Calculated properties

crystal & symmetry & system & theory & remark & change in unrelaxed cleavage energy per Ag atom with respect to the pristine crystal [eV] & ideal cleavage strength (rigid separation, estimated at the opening where the r2SCAN stress peaks) [GPa] & relative change in maximum cleavage stress with respect to the pristine crystal, estimated at the separation where the r²SCAN traction peaks [%] \\
\hline
Ru & P6$_{3}$/mmc & cleavage through a sheet of Ag on Ru sites in the (0001) plane, Ag areal density 3.95 nm⁻², i.e. 1 per 4 in-plane primitive cells, uncharged cell, interlayer spacing 2.13 Å at the cut & RPBE on rescaled r²SCAN geometries & not checked against measurements & -1.48 & 29.2 & -16.3 \\